Calculated properties

crystal  symmetry  system  functional  remark  result
Cu3InS6  Cmmm  -  HSE06  -  density of states within about 0.2 eV of the Fermi level 0.408 states/eV per atom
Sc5Ge3  P63/mcm  -1.5% biaxial strain in the (0001) plane  r²SCAN+SOC  doubtful: the average over energy may be far from the value at the Fermi level itself, and can even change the other way  density of states within about 0.4 eV of the Fermi level 0.550 states/eV per atom
Cu3AsTe4  Pmn21  +1.5% biaxial strain in the (001) plane  r2SCAN  -  lattice constant a 8.547 Å; lattice constant b 7.339 Å; lattice constant c 6.883 Å; density 5.969 g/cm³; mean distance to the nearest neighbour 2.572 Å; shortest distance from Te to its first shell of neighbours 2.549 Å
Sn3CuO4  P4mm  -  rev-vdW-DF2  -  density of states within about 0.2 eV of the Fermi level 0.223 states/eV per atom
Hf5C4As  Immm  -  HSE06  -  energy of formation -0.92 eV/atom
In2TeSe  -  sheet  SevenNet-0 (machine-learned potential)  -  mean in-plane Young's modulus of the sheet 32.85 N/m
SnAg4GeSe2Te4  Cm  -  r²SCAN-L  doubtful: the gap is so narrow that the bands may be crossed or inverted  computed smallest direct gap 0.180 eV
C8H12O4  P-1  at 6 GPa  DD-r²SCANH  -  computed band gap 6.71 eV